Simulation summary

crystal	symmetry	system	theory	remark	calculated band gap [eV]	lab value
YScIn2N4	P4mm	-3% uniaxial strain along [001]	DFT (PBEsol)	-	0.4	-
Rh2O3(II)-type indium sesquioxide	-	uniaxial strain ε = +1.5% along [010]	hybrid DFT (HSE06)	-	2.4	unstrained In2O3 (cubic, Ia-3): band gap 2.8 eV
monoclinic MgAg2GeSeTe3	Cm	-	B3PW91	-	1.1	-
tetragonal B5N4P	I-4	-	DFT (LDA)	-	3.1	-
orthorhombic gold(II) fluoride	Cmce	uniaxial strain ε = -1% along [001]	vdW-DF2	-	0.0	-
K2AcLaTe4	P2/m	-	hybrid DFT (HSE06)	-	2.4	-
tetragonal Ca2Na2AsP	P-4m2	-	hybrid DFT (HSE06)	-	2.4	-
rhombohedral Ta5Si	R-3m	-	AM05	-	0.0	-
NbIrSn	F-43m	+1.6% biaxial strain in the (001) plane, other dimensions held	hybrid DFT (HSE06)	-	1.3	-
tetragonal Ga2LuGe2	I4/mmm	-	hybrid DFT (HSE06)	-	0.0	-
rhombohedral Zn2Cd3Se2Te3	R3m	biaxial ε∥ = +0.75%, (0001) plane	hybrid DFT (HSE06)	-	1.2	-
MgCrO4	Cmcm	on the lattice of MgMoO4	DFT (LDA)	-	2.2	-
Pb2SnSiAs4	I-4	-	DFT (PBEsol)	doubtful: the gap is so narrow that the bands may be crossed or inverted	0.1	-
tetragonal B3As2Sb	I-4m2	biaxial ε∥ = -1%, (001) plane	hybrid DFT (HSE06)	-	1.4	-
rhombohedral ordered Mg0.8Zn0.2Se	R3m	uniaxial strain ε = -1.5% along [1-100]	hybrid DFT (HSE06)	-	2.9	-
AgIn2	P4/nmm	-	DFT (PBEsol)	-	0.0	AgIn2 (C16, I4/mcm): band gap 0 eV (a metal, no gap)
orthorhombic GaPd4	Cmmm	-	hybrid DFT (HSE06)	-	0.0	-
CaClI	P3m1	-	r2SCANh	-	5.0	-
SrCd3S4	P4/mmm	-	LC-ωPBE	-	6.0	-
orthorhombic Sn2HfGeO8	Cmm2	-	GW (G₀W₀@r2SCAN)	-	3.9	-
Sr2AgAl	Fm-3m	-	r2SCAN-L	-	0.0	-
ZrZnSn2	P4/mmm	-	DFT (r2SCAN)	-	0.0	-
orthorhombic SnCdSTe	Pmm2	lattice parameters set to CdHgSTe values	DFT (PBEsol)	-	0.0	-
chalcopyrite SnCdSb2	-	biaxial ε∥ = -2.4%, (100) plane	hybrid DFT (HSE06)	-	0.2	-
cubic InVF3	Pm-3m	biaxial ε∥ = -3%, (111) plane	PBEsol+DMFT	-	2.9	-
Z-phase CrTaN	-	biaxial ε∥ = -1.5%, (001) plane	DFT (PBEsol)	-	0.0	-
rhombohedral InNaLi2Cl6	R3	biaxial ε∥ = -1.6%, (10-10) plane	CAM-B3LYP	-	8.1	-
Hf3CO2	Immm	-	hybrid DFT (HSE06)	-	0.0	-
H4SnN2F2	C2/m	-	RS-DDH	-	6.4	-
tetragonal In2CuAuTe4	I-42m	-	HISS	-	0.8	-
hexagonal YCsO2	P63/mmc	-	DFT (r2SCAN)	-	3.3	-
tetragonal ZnAg2SiO4	I-4	-	MGGAC	-	0.9	-